V_O–N complex near the a-Al<sub>2</sub>O<sub>3</sub>/a-InGaZn<sub>4</sub>O<sub>7</sub> interface, 5.2 Å into the a-Al<sub>2</sub>O<sub>3</sub> from interface 1 by TASK (remark: one site in one model; the same calculation in HSE06 missed its lab check) => thermodynamic transition level ε(+1/-1) relative to the valence band maximum of amorphous InGaZn<sub>4</sub>O<sub>7</sub> 1.07 eV